Computed values

| Compound | Symmetry | Theory | Result | observed |
|---|---|---|---|---|
| Na2MgSi5O12 | P2/c | r2SCAN meta-GGA | D$_{calc}$ 3.29 g cm⁻³; energy relative to competing phases 13 meV per atom; cohesive energy 5.95 eV atom⁻¹ | - |
| CsGaO$_{2}$ | I$\bar{4}$2d | r2SCAN meta-GGA | D$_{calc}$ 5.48 g cm⁻³; energy relative to competing phases 12 meV per atom; cohesive energy 4.28 eV atom⁻¹ | - |
| K6SrO4 | P-43m | r2SCAN meta-GGA | D$_{calc}$ 2.45 g cm⁻³; energy relative to competing phases 99 meV per atom; cohesive energy 3.06 eV atom⁻¹ | - |
| bixbyite In2O3 | Ia-3 | r2SCAN+rVV10 | D$_{calc}$ 7.10 g cm⁻³; energy relative to competing phases -530 meV per atom; cohesive energy 4.68 eV atom⁻¹ | density 7.18 g/cm³ (cubic, 298 K), cohesive energy 4.46 eV per atom (heats of formation) |
| KLaNb$_{4}$O$_{12}$ | Pccm | r2SCAN meta-GGA | D$_{calc}$ 4.95 g cm⁻³; cohesive energy 6.62 eV atom⁻¹ | - |
| NaBaNiSn | Cmcm | r2SCAN meta-GGA | D$_{calc}$ 3.94 g cm⁻³; cohesive energy 3.04 eV atom⁻¹; Fermi-level density of states 0.494 per eV per atom | - |
| (NO)(BrF$_{6}$) | R3 | r2SCAN+D4 | D$_{calc}$ 2.83 g cm⁻³; energy relative to competing phases 12 meV per atom | - |
| Ca3LaBi3 | R3c | r2SCAN+rVV10 | D$_{calc}$ 6.46 g cm⁻³; energy relative to competing phases -19 meV per atom; cohesive energy 3.79 eV atom⁻¹ | - |
| LiBeH$_{2}$(BH$_{4}$) | C2 | r2SCAN meta-GGA | D$_{calc}$ 0.56 g cm⁻³; energy relative to competing phases 92 meV per atom; cohesive energy 3.03 eV atom⁻¹ | - |
| YTh$_{3}$ | R$\bar{3}$m | r2SCAN meta-GGA | D$_{calc}$ 10.08 g cm⁻³; energy relative to competing phases 28 meV per atom; cohesive energy 5.46 eV atom⁻¹; Fermi-level density of states 1.24 per eV per atom | - |
| KIO$_{3}$ (potassium iodate) | P6$_{3}$ | r2SCAN meta-GGA | D$_{calc}$ 2.97 g cm⁻³; cohesive energy 3.03 eV atom⁻¹ | KIO3 (P1): density 3930 kg/m³ (305 K) |
| CsRbSe | P4/nmm | GGA-PBEsol | D$_{calc}$ 4.02 g cm⁻³ | - |
| LiLaI$_{2}$ | P6$_{3}$/mmc | r2SCAN+rVV10 | D$_{calc}$ 5.55 g cm⁻³; cohesive energy 3.45 eV atom⁻¹; Fermi-level density of states 0.225 per eV per atom | - |
| 1T-tantalum(IV) sulfide | P$\bar{3}$m1 | r2SCAN+rVV10 | D$_{calc}$ 6.97 g cm⁻³; cohesive energy 6.02 eV atom⁻¹; Fermi-level density of states 0.489 per eV per atom | density 7.1 g/cm³ (1s, pycnometry); TaS2 (phase not stated): cohesive energy 5.87 eV per atom |
| InTaS$_{2}$ | R3m | r2SCAN meta-GGA | D$_{calc}$ 7.07 g cm⁻³; energy relative to competing phases 25 meV per atom; cohesive energy 5.05 eV atom⁻¹; Fermi-level density of states 0.40 per eV per atom | - |
| CoSc(BO$_{3}$)$_{2}$ | R$\bar{3}$ | r2SCAN meta-GGA | D$_{calc}$ 4.14 g cm⁻³; energy relative to competing phases 41 meV per atom; cohesive energy 6.39 eV atom⁻¹ | - |
| PdAg2Au | P4/mmm | GGA-PBE | D$_{calc}$ 12.59 g cm⁻³; energy relative to competing phases -29 meV per atom; cohesive energy 3.04 eV atom⁻¹; Fermi-level density of states 0.31 per eV per atom | - |
| 3R-copper indium oxide | - | optB86b-vdW | D$_{calc}$ 6.29 g cm⁻³; energy relative to competing phases 9 meV per atom | - |
| CaMgIn$_{6}$ | P4/mmm | r2SCAN meta-GGA | D$_{calc}$ 6.26 g cm⁻³; energy relative to competing phases 27 meV per atom; cohesive energy 2.51 eV atom⁻¹; Fermi-level density of states 0.41 per eV per atom | - |
| KPd$_{3}$HgSe$_{2}$ | R$\bar{3}$m | r2SCAN meta-GGA | D$_{calc}$ 6.93 g cm⁻³; energy relative to competing phases 41 meV per atom; cohesive energy 3.22 eV atom⁻¹; Fermi-level density of states 0.32 per eV per atom | - |
| LiBaLuO3 | Cmcm | r2SCAN+rVV10 | D$_{calc}$ 7.31 g cm⁻³; energy relative to competing phases -22 meV per atom; cohesive energy 5.96 eV atom⁻¹ | - |
| Ca$_{4}$RuRh$_{2}$H$_{12}$ | I4/mmm | r2SCAN meta-GGA | D$_{calc}$ 4.19 g cm⁻³; energy relative to competing phases 34 meV per atom; cohesive energy 3.47 eV atom⁻¹; Fermi-level density of states 0.11 per eV per atom | - |
| BaCdPb$_{3}$ | I4mm | r2SCAN meta-GGA | D$_{calc}$ 8.53 g cm⁻³; energy relative to competing phases 44 meV per atom; cohesive energy 2.68 eV atom⁻¹; Fermi-level density of states 0.39 per eV per atom | - |
| MgTlSb | Pnma | r2SCAN+rVV10 | D$_{calc}$ 6.87 g cm⁻³; energy relative to competing phases -17 meV per atom; cohesive energy 2.63 eV atom⁻¹ | - |